HSE06 predicts that In2Al4As5Bi (space group P3m1, trigonal) (biaxially strained by -2.25% in the (0001) plane, cell otherwise fixed) has a nearest-neighbor distance averaged over all atoms of 2.484 Å, a shortest Bi–neighbor distance in the first coordination shell of 2.613 Å and a longest Bi–neighbour distance in the first coordination sphere of 2.696 Å.
PBEsol gives Au2SiSe3 (space group Cmc21, orthorhombic) a reciprocal of the direction-averaged inverse hole effective mass of 0.743 m0.
r2SCAN gives CrFe3Te4 (space group P-43m, cubic) (remark: doubtful) a ΔEf of 0.06 eV/atom.
r2SCAN+SOC gives TiNbBi (space group P4/nmm) an atomic volume of 19.7 A^3/atom.
PBEsol predicts that NbCo4Ag5 (space group P4/mmm) has a density ρ of 10.05 g/cc, a nearest-neighbor distance averaged over all atoms of 2.674 Å, a lattice parameter along the a axis of 2.674 Å, a c-axis lattice parameter of 20.05 Å and an average Ag-site bond length (first coordination sphere) of 2.685 Å.
PBEsol predicts that Hf3W2C2N3 (space group R3m, rhombohedral) has a D(E) averaged from about 0.2 eV below to about 0.2 eV above EF of 0.414 states/eV per atom.
PET-OMat-S (machine-learned potential) predicts that TaW2CN2 (space group P3m1, trigonal) (remark: without LO-TO splitting) has a highest phonon wavenumber at q = 0 (without LO–TO splitting) of 702 cm-1.
r2SCAN predicts that Sc4Sb2BiP (space group P-3m1, trigonal) has a calculated VBM–CBM gap of 0.00 eV.
LDA gives C10H10F6IN2P (space group C2/m, monoclinic) ((100) biaxial strain, ε = -0.5%) an effective mass of electrons of 2.47 m0.
PBEsol gives Ag4HgGe2S7 (space group Cc) a ΔEf of -0.23 eV/atom.
PBEsol+DMFT gives TaMnIr2 (space group Pmmm, orthorhombic) (biaxially strained by +1.5% in the (001) plane, cell otherwise fixed) (remark: not the ground state) a calculated VBM–CBM gap of 0.00 eV.
B3LYP gives AuScO2 (space group R-3m, rhombohedral) (remark: without LO-TO splitting) a highest phonon wavenumber at q = 0 (without LO–TO splitting) of 653 cm-1.
HSE06 predicts that Sr3MgFe2O9 (space group P3m1, trigonal) has a magnetization M of 0.00 μB/atom.
r2SCAN gives Zr6Si2BC (space group C2/m, monoclinic) a ΔEf of -0.80 eV/atom.
PBEsol predicts that In2SnS (space group Pmn21, orthorhombic) has a ΔEf of -0.16 eV/atom.
r2SCAN predicts that VNiSi (space group Pnma) (-3% biaxial strain in the (010) plane, other dimensions held) has a D(E) averaged from about 0.4 eV below to about 0.4 eV above EF of 0.705 states/eV per atom and a half-trace of the in-plane stress tensor (compression negative) of -16.07 GPa.